{"formula": "T-phase (P42/nmc) ZrO₂ (001) film with 8 layers of metal ions and vacuum on both sides", "case": "indices based on a 3.6 × 3.6 × 5.2 Å unit cell, bare surfaces", "xc": "r²SCAN+rVV10", "remark": "not checked against measurements", "surface stress along the cell's 5.08 Å edge (positive if tensile) [N/m]": 1.92, "surface stress perpendicular to the cell's 5.08 Å edge (positive if tensile) [N/m]": 1.92, "magnitude of the shear surface stress along the cell's 5.08 Å edge [N/m]": 5.86}